Formula & Space group & System & Method & Remark & Result \\
\hline
VN & P-6m2 & Cu on N's site, rich limits set by the pure elements or spontaneous vacancies, ignoring other compounds & PBEsol on r2SCAN geometries & not checked against measurements & solution energy of Cu under V-rich conditions, relative to bulk Cu 6.11 eV; solution energy of Cu under N-rich conditions, relative to bulk Cu 8.86 eV \\
near-interface oxygen vacancy in a-HfO$_{2}$/a-InGaZnO$_{4}$ & - & 6.3 Å deep in a-InGaZnO$_{4}$, measured from interface 1 & DFT-r2SCAN & one site in one model; one charge is only metastable; the glass itself may hold the carrier; a nearby site is lower; a lower state of another sort isn't counted; a lower structure may be missing; the same calculation in HSE06 missed its lab check & thermodynamic transition level ε(+2/+1) relative to the valence band maximum of amorphous InGaZnO$_{4}$ 2.20 eV \\
the gas-phase reaction BCl(OiPr)2 → B(OiPr)2 + Cl & - & - & CCSD(T)//PBE0-D3(BJ) & not checked against measurements & bond dissociation enthalpy, ΔH_298 510.5 kJ/mol \\
H_i defect in amorphous In-Ga-Zn oxide, cation ratio In:Ga:Zn = 5:1:6 & - & realization no. 3 of the 162-atom cell, electron chemical potential at the CBM, atomic reference ½H$_{2}$ & HSE06 (relaxed in HSE06) & a learned potential made the glass; not checked against measurements; includes a lasting rearrangement of the glass & formation energy of a hydroxyl with two nearby trapped electrons at the most stable site in charge state -1 0.04 eV \\
gas-phase dissociative ionization e⁻ + BCl2(OPh) → BCl(OPh)⁺ + Cl + 2 e⁻ & - & - & r2SCAN-D4//ωB97X-D3(BJ) & not checked against measurements & minimum energy thermochemically required for the reaction at 0 K 11.67 eV \\
unsaturated Ga bond with As_2O back-bonds near the interface of Al$_{2}$O$_{3}$ on cation-terminated In$_{0.5}$Ga$_{0.5}$As(001) & - & 0.5 Å into the In0.5Ga0.5As from interface 2, the lower cation-terminated (001) face of In0.5Ga0.5As against Al2O3, total charge 0, reaction: Ga-H + HF → Ga-F + H2 & r2SCAN+rVV10 & one path at one site in one model; not checked against measurements & reactant-state energy measured from the neutral passivated site and a gas-phase HF molecule at infinite separation -0.59 eV; transition-state energy E$_{TS}$ referenced to the isolated neutral passivated dangling bond and HF(g) -0.46 eV; product-state energy referenced to the isolated neutral passivated defect and gaseous HF -1.27 eV; E(separated products) − E(separated reactants) -1.29 eV \\
SiBrI* on Si-terminated TaSi$_{2}$(10$\bar{1}$2) & - & - & rev-vdW-DF2 & some starts fell apart, so it may be short-lived & shortest Si-Si bond length at the adsorbate/surface interface 2.41 Å; minimum adsorbate–surface Si–Ta distance 2.52 Å; minimum adsorbate–surface I–Ta distance 3.00 Å; bromine–silicon bond length in the adsorbate 2.25 Å; silicon–iodine bond length in the adsorbate 2.67 Å \\
pseudomorphic Rh on Re(0001) & - & - & r2SCAN+rVV10 & this method missed its lab check on wetting & incremental formation energy per atom of layer 1 vs. unstrained bulk metal (negative values indicate wetting) -0.64 eV; incremental formation energy per atom of layer 2 vs. unstrained bulk metal 0.22 eV; incremental formation energy per atom of layer 3 vs. unstrained bulk metal 0.03 eV; change in surface free energy from the first ML at 0 K, with the metal chemical potential set to the bulk metal -1.56 J m-2; first-layer binding energy per atom with respect to isolated gas-phase atoms (positive if bound) 6.43 eV; burial energy per atom of the first monolayer, below the substrate's top layer 0.60 eV \\